DFT results

orthorhombic perovskite ScYO3, uniaxially strained by +0.5% along [100]
functional: r2SCAN
median energy of the optical transitions: 8.847 eV
energy relative to the unstrained cell: 0.227 meV/atom
uniaxial stress, positive in tension: 1.331 GPa

HgCu2GeS4 (Pmn2_1), at p = 12 GPa
functional: Hartree-Fock
median energy of the optical transitions: 13.86 eV

pyrite-type GeN2 (Pa-3), -3% uniaxial strain along [111]
functional: TASK
median energy of the optical transitions: 10.14 eV

BiMg2SbO6 (R-3)
functional: MS2
median energy of the optical transitions: 6.732 eV

MgB2GeO6 (R-3), at 2 GPa
functional: PBEsol
median energy of the optical transitions: 11.49 eV

NaHSe (P4/nmm), on the lattice of NaHS
functional: r2SCAN+D3(BJ)
median energy of the optical transitions: 7.134 eV

beta-MoSi2, uniaxially strained by -0.5% along [11-20]
functional: Hartree-Fock
median energy of the optical transitions: 9.847 eV

AgBaPO4 (I-4)
functional: HSE06
median energy of the optical transitions: 12.87 eV

K2CAs2 (I4/mmm)
functional: HSE06+BSE
median energy of the optical transitions: 3.486 eV

Al2SSeTe (P1)
functional: r2SCAN
median energy of the optical transitions: 5.946 eV

BiCs4AsO5 (Cm), constrained to the Cs4BiSbO5 lattice
functional: HSE06+BSE
median energy of the optical transitions: 7.212 eV

SrPbZn2Cl8 (I-4), on the lattice of SrCaZn2Cl8
functional: r2SCAN
median energy of the optical transitions: 9.217 eV

ScBiSb2S3Te3 (Pm)
functional: HSE06+BSE
median energy of the optical transitions: 2.767 eV

Bi2Ge2O7 (C2/m)
functional: r2SCAN
median energy of the optical transitions: 7.272 eV

Sc2BaTe4O12 (P-1)
functional: mBEEF
median energy of the optical transitions: 7.752 eV

InS (Pnnm), +3.38% [010]/[100] shear strain
functional: r2SCAN
median energy of the optical transitions: 4.633 eV
energy relative to the unstrained cell: 2.713 meV/atom
shear stress: 1.022 GPa

CdZnCaTeO6 (R3)
functional: PBEsol
median energy of the optical transitions: 8.277 eV

Zn8S5Se2Te (P3m1)
functional: r2SCAN
median energy of the optical transitions: 6.190 eV

GeSe2 (P41212)
functional: SCAN
median energy of the optical transitions: 4.684 eV

Zn2CaSrCl8 (I-4)
functional: PBEsol
median energy of the optical transitions: 8.835 eV

PdK2H3Cl (Amm2)
functional: HSE06+BSE
median energy of the optical transitions: 6.380 eV

YNaSSe (R3m), +3% [0001]/[1-100] shear strain
functional: HSE06+BSE
median energy of the optical transitions: 5.649 eV

Ba2SH2 (I4/mmm), constrained to the Ra2SH2 lattice
functional: r2SCAN
median energy of the optical transitions: 6.053 eV

W2ScNaO8 (P-3m1), constrained to the NaAlW2O8 lattice
functional: r2SCAN
median energy of the optical transitions: 8.362 eV